Calculated properties

RuIr$_3$Co$_3$ [P6$_3$/m], neutral Co vacancy, 28-atom cell; HISS; DOS within ~0.4 eV of E$_F$ 0.355 states/eV per atom; spin polarization near E$_F$ 21.68 %; total spin moment m$_s$ of the cell 36.88 μB; largest local spin magnetic moment μ$_{spin}$ 2.334 μB